isolated Pd adatom on a 1T-PtSe$_{2}$ monolayer | transition-state theory on r2SCAN+rVV10 (remark: this method missed its lab check on barriers) | adatom hop rate per path along the easy diffusion direction at 25 °C 8.3e+08 s⁻¹ | adatom hop rate per path along the easy diffusion direction at 100 °C 3.8e+09 s⁻¹ | adatom hop rate per path along the easy diffusion direction at 250 °C 2.1e+10 s⁻¹ | adatom hop rate per path along the easy diffusion direction at 400 °C 5.5e+10 s⁻¹
single Mg adatom on bare CoSi2(111), ending in a Si-Co-Si trilayer | transition-state theory on rev-vdW-DF2 with r2SCAN+rVV10's prefactor (remark: the same calculation in r2SCAN+rVV10 missed its lab check on barriers) | adatom hop rate per path along the easy diffusion direction at 25 °C 250 s⁻¹ | adatom hop rate per path along the easy diffusion direction at 100 °C 32000 s⁻¹ | adatom hop rate per path along the easy diffusion direction at 250 °C 8e+06 s⁻¹ | adatom hop rate per path along the easy diffusion direction at 400 °C 1.7e+08 s⁻¹
Co/Au(111) (single adatom, 1.5% biaxial tensile strain) | transition-state theory on RPBE with r2SCAN+rVV10's prefactor (remark: not checked against measurements) | adatom hop rate per path along the easy diffusion direction at 25 °C 1.5e+11 s⁻¹
isolated Al adatom on Ir(111) under 3% biaxial compressive strain | transition-state theory on r2SCAN+rVV10 (remark: not checked against measurements) | adatom hop rate per path along the easy diffusion direction at 25 °C 3e+09 s⁻¹ | adatom hop rate per path along the easy diffusion direction at 100 °C 1.3e+10 s⁻¹ | adatom hop rate per path along the easy diffusion direction at 250 °C 6.7e+10 s⁻¹ | adatom hop rate per path along the easy diffusion direction at 400 °C 1.7e+11 s⁻¹
single Pt adatom on H-terminated Si(111) (one H per surface Si atom) | transition-state theory on r2SCAN+rVV10 (remark: this method missed its lab check on barriers; it lies within the top layers, so is no ordinary adatom; the saddle lies beneath the surface) | adatom hop rate per path along the easy diffusion direction at 25 °C 30000 s⁻¹ | adatom hop rate per path along the easy diffusion direction at 100 °C 1.2e+06 s⁻¹ | adatom hop rate per path along the easy diffusion direction at 250 °C 8.4e+07 s⁻¹ | adatom hop rate per path along the easy diffusion direction at 400 °C 8.7e+08 s⁻¹
isolated Ir adatom on Pt(111) under 1.5% biaxial compressive strain | transition-state theory on RPBE with r2SCAN+rVV10's prefactor (remark: not checked against measurements) | adatom hop rate per path along the easy diffusion direction at 25 °C 5.6e+07 s⁻¹ | adatom hop rate per path along the easy diffusion direction at 100 °C 4.7e+08 s⁻¹ | adatom hop rate per path along the easy diffusion direction at 250 °C 5.2e+09 s⁻¹ | adatom hop rate per path along the easy diffusion direction at 400 °C 2e+10 s⁻¹
single Al self-adatom on Al(111) under 3% biaxial tension | transition-state theory on r2SCAN+rVV10 (remark: not checked against measurements; only a scale, as the barrier is under 3 kT) | adatom hop rate per path along the easy diffusion direction at 25 °C 4.6e+11 s⁻¹ | adatom hop rate per path along the easy diffusion direction at 100 °C 7.1e+11 s⁻¹ | adatom hop rate per path along the easy diffusion direction at 250 °C 1.2e+12 s⁻¹ | adatom hop rate per path along the easy diffusion direction at 400 °C 1.6e+12 s⁻¹